Relaxed structures from a DFT study of O on As's site next to Zn on Ga's site in GaAs (F-43m)

They can include metastable forms, forms that only their symmetry keeps from distorting, and reference structures, such as a clean host or a free molecule. Many lattices were held, and may come from another functional. Learned potentials proposed many of the starting structures, and made any amorphous part.

A supercell with the defect (31 As, 31 Ga, 1 O and 1 Zn atoms), relaxed in r2SCAN:
64
Lattice="0 0 -11.3358 11.3362 0 0 0 -11.3362 0" pbc="T T T"
Ga 5.664 -11.331 -11.333
Ga 2.819 -8.512 -11.332
Ga 11.33 -5.664 -11.332
Ga 8.513 -2.819 -11.332
Zn 11.091 -11.091 -11.093
As 1.409 -4.164 -10.012
As 4.164 -1.409 -10.013
As 1.428 -9.894 -9.895
As 7.079 -9.916 -9.914
As 4.248 -7.086 -9.938
As 9.915 -7.078 -9.912
As 7.086 -4.248 -9.938
As 9.895 -1.429 -9.895
Ga 2.828 -5.635 -8.557
Ga 5.636 -2.828 -8.557
Ga 2.814 -11.334 -8.514
Ga 0.011 -8.479 -8.478
Ga 5.656 -8.5 -8.502
Ga 8.499 -5.654 -8.5
Ga 11.334 -2.813 -8.513
Ga 8.479 -0.01 -8.479
As 4.248 -9.942 -7.089
As 9.912 -9.912 -7.075
As 1.43 -7.06 -7.06
As 7.093 -7.093 -7.091
As 4.262 -4.262 -7.116
As 9.942 -4.247 -7.088
As 1.416 -1.416 -7.081
As 7.06 -1.43 -7.06
Ga 11.328 -11.328 -5.658
Ga 8.498 -8.498 -5.652
Ga 5.679 -5.68 -5.682
Ga 2.852 -2.852 -5.699
Ga 5.645 -11.333 -5.645
Ga 2.835 -8.558 -5.639
Ga 11.332 -5.645 -5.644
Ga 8.557 -2.834 -5.638
As 4.264 -7.116 -4.261
As 7.114 -4.264 -4.261
As 1.417 -10.008 -4.167
As 7.085 -9.938 -4.243
As 9.936 -7.084 -4.242
As 1.459 -4.238 -4.236
As 4.237 -1.459 -4.236
As 10.009 -1.418 -4.166
Ga 2.851 -5.699 -2.852
Ga 5.698 -2.851 -2.852
Ga 8.513 -11.333 -2.82
Ga 5.634 -8.555 -2.827
Ga 11.332 -8.512 -2.821
Ga 8.554 -5.633 -2.826
Ga 0.273 -2.713 -2.712
Ga 2.713 -0.271 -2.712
O 1.71 -1.708 -1.698
As 4.239 -4.24 -1.462
As 4.164 -10.013 -1.411
As 9.896 -9.896 -1.433
As 1.418 -7.086 -1.416
As 7.064 -7.064 -1.428
As 10.013 -4.164 -1.41
As 7.085 -1.418 -1.417
Ga 2.717 -2.717 -0.268
Ga 8.484 -8.482 -0.011
Ga 5.648 -5.647 -0.004

A supercell with the defect (31 As, 31 Ga, 1 O and 1 Zn atoms), relaxed in HSE06:
64
Lattice="0 0 -11.3358 11.3362 0 0 0 -11.3362 0" pbc="T T T"
Ga 5.665 -11.332 -11.333
Ga 2.822 -8.511 -11.332
Ga 11.332 -5.665 -11.332
Ga 8.511 -2.822 -11.332
Zn 11.086 -11.085 -11.089
As 1.411 -4.163 -10.013
As 4.163 -1.411 -10.013
As 1.435 -9.889 -9.89
As 7.082 -9.918 -9.916
As 4.25 -7.085 -9.938
As 9.916 -7.08 -9.914
As 7.085 -4.249 -9.938
As 9.89 -1.435 -9.89
Ga 2.829 -5.635 -8.557
Ga 5.635 -2.829 -8.557
Ga 2.817 -11.334 -8.511
Ga 0.013 -8.477 -8.476
Ga 5.66 -8.502 -8.503
Ga 8.501 -5.657 -8.502
Ga 11.335 -2.817 -8.511
Ga 8.478 -0.013 -8.476
As 4.249 -9.94 -7.088
As 9.914 -9.914 -7.078
As 1.431 -7.057 -7.059
As 7.093 -7.092 -7.091
As 4.262 -4.262 -7.115
As 9.94 -4.249 -7.087
As 1.416 -1.416 -7.082
As 7.058 -1.431 -7.059
Ga 11.33 -11.33 -5.659
Ga 8.5 -8.499 -5.655
Ga 5.679 -5.679 -5.681
Ga 2.852 -2.852 -5.699
Ga 5.644 -11.334 -5.644
Ga 2.834 -8.557 -5.637
Ga 11.333 -5.645 -5.643
Ga 8.557 -2.833 -5.637
As 4.263 -7.114 -4.261
As 7.114 -4.263 -4.261
As 1.419 -10.009 -4.166
As 7.083 -9.936 -4.246
As 9.936 -7.084 -4.244
As 1.459 -4.237 -4.235
As 4.236 -1.459 -4.235
As 10.01 -1.419 -4.165
Ga 2.851 -5.699 -2.851
Ga 5.699 -2.851 -2.851
Ga 8.51 -11.333 -2.824
Ga 5.633 -8.555 -2.827
Ga 11.333 -8.51 -2.824
Ga 8.554 -5.633 -2.827
Ga 0.275 -2.711 -2.709
Ga 2.711 -0.275 -2.709
O 1.71 -1.709 -1.699
As 4.238 -4.238 -1.46
As 4.164 -10.014 -1.412
As 9.889 -9.889 -1.442
As 1.418 -7.085 -1.417
As 7.061 -7.061 -1.43
As 10.014 -4.164 -1.412
As 7.085 -1.418 -1.417
Ga 2.714 -2.714 -0.271
Ga 8.481 -8.48 -0.015
Ga 5.647 -5.647 -0.003

A supercell with the defect (31 As, 31 Ga, 1 O and 1 Zn atoms), relaxed in PBEsol:
64
Lattice="0 0 -11.3358 11.3362 0 0 0 -11.3362 0" pbc="T T T"
Ga 5.666 -11.332 -11.333
Ga 2.822 -8.512 -11.332
Ga 11.331 -5.667 -11.332
Ga 8.512 -2.822 -11.333
Zn 11.081 -11.081 -11.086
As 1.409 -4.162 -10.015
As 4.162 -1.409 -10.015
As 1.428 -9.894 -9.895
As 7.083 -9.918 -9.916
As 4.249 -7.087 -9.937
As 9.916 -7.081 -9.912
As 7.086 -4.249 -9.938
As 9.894 -1.428 -9.896
Ga 2.828 -5.635 -8.558
Ga 5.635 -2.827 -8.559
Ga 2.815 -11.335 -8.513
Ga 0.011 -8.479 -8.476
Ga 5.66 -8.502 -8.503
Ga 8.501 -5.657 -8.501
Ga 0 -2.814 -8.513
Ga 8.48 -0.012 -8.476
As 4.249 -9.941 -7.091
As 9.912 -9.912 -7.076
As 1.43 -7.057 -7.059
As 7.093 -7.093 -7.091
As 4.262 -4.262 -7.118
As 9.942 -4.247 -7.091
As 1.415 -1.415 -7.081
As 7.057 -1.43 -7.059
Ga 11.329 -11.329 -5.657
Ga 8.498 -8.498 -5.652
Ga 5.678 -5.678 -5.682
Ga 2.852 -2.852 -5.701
Ga 5.643 -11.33 -5.642
Ga 2.835 -8.558 -5.638
Ga 11.33 -5.644 -5.642
Ga 8.558 -2.834 -5.637
As 4.263 -7.114 -4.262
As 7.114 -4.263 -4.262
As 1.422 -10.009 -4.166
As 7.083 -9.935 -4.242
As 9.934 -7.084 -4.241
As 1.458 -4.237 -4.237
As 4.237 -1.459 -4.237
As 10.009 -1.422 -4.165
Ga 2.85 -5.7 -2.852
Ga 5.7 -2.85 -2.852
Ga 8.512 -11.334 -2.824
Ga 5.631 -8.554 -2.826
Ga 11.335 -8.511 -2.824
Ga 8.553 -5.63 -2.825
Ga 0.28 -2.71 -2.705
Ga 2.71 -0.279 -2.706
O 1.707 -1.706 -1.692
As 4.241 -4.24 -1.464
As 4.163 -10.015 -1.411
As 9.895 -9.895 -1.437
As 1.418 -7.086 -1.417
As 7.063 -7.063 -1.43
As 10.015 -4.163 -1.411
As 7.086 -1.418 -1.417
Ga 2.715 -2.715 -0.274
Ga 8.484 -8.483 -0.013
Ga 5.648 -5.648 -0.003

A supercell with the defect (31 As, 31 Ga, 1 O and 1 Zn atoms), relaxed in RPBE:
64
Lattice="0 0 -11.3358 11.3362 0 0 0 -11.3362 0" pbc="T T T"
Ga 5.668 -11.331 -11.332
Ga 2.828 -8.508 -11.333
Ga 11.331 -5.668 -11.332
Ga 8.508 -2.827 -11.333
Zn 11.155 -11.155 -11.156
As 1.409 -4.166 -10.007
As 4.166 -1.409 -10.008
As 1.437 -9.908 -9.911
As 7.087 -9.919 -9.917
As 4.25 -7.084 -9.935
As 9.918 -7.086 -9.916
As 7.084 -4.251 -9.936
As 9.908 -1.437 -9.911
Ga 2.826 -5.634 -8.554
Ga 5.634 -2.826 -8.554
Ga 2.819 -11.332 -8.509
Ga 0.02 -8.488 -8.49
Ga 5.662 -8.501 -8.504
Ga 8.501 -5.661 -8.504
Ga 11.333 -2.819 -8.509
Ga 8.489 -0.02 -8.49
As 4.251 -9.937 -7.089
As 9.918 -9.917 -7.086
As 1.429 -7.059 -7.06
As 7.094 -7.093 -7.09
As 4.261 -4.26 -7.111
As 9.937 -4.251 -7.089
As 1.416 -1.416 -7.081
As 7.059 -1.429 -7.06
Ga 11.329 -11.329 -5.66
Ga 8.503 -8.502 -5.66
Ga 5.678 -5.678 -5.681
Ga 2.848 -2.848 -5.694
Ga 5.64 -11.333 -5.64
Ga 2.834 -8.554 -5.638
Ga 11.332 -5.64 -5.639
Ga 8.554 -2.833 -5.638
As 4.262 -7.11 -4.26
As 7.11 -4.262 -4.26
As 1.421 -10.003 -4.169
As 7.084 -9.934 -4.246
As 9.933 -7.084 -4.245
As 1.45 -4.226 -4.226
As 4.226 -1.45 -4.225
As 10.004 -1.421 -4.169
Ga 8.508 -11.334 -2.829
Ga 5.634 -8.551 -2.826
Ga 11.334 -8.508 -2.828
Ga 2.847 -5.694 -2.849
Ga 8.551 -5.633 -2.826
Ga 5.694 -2.847 -2.849
Ga 0.252 -2.7 -2.697
Ga 2.7 -0.251 -2.697
O 1.652 -1.652 -1.638
As 4.229 -4.229 -1.453
As 4.169 -10.008 -1.412
As 9.913 -9.913 -1.443
As 1.418 -7.086 -1.417
As 7.067 -7.066 -1.429
As 10.008 -4.168 -1.412
As 7.086 -1.418 -1.417
Ga 2.704 -2.704 -0.247
Ga 8.497 -8.496 -0.021
Ga 5.645 -5.646 -0.006
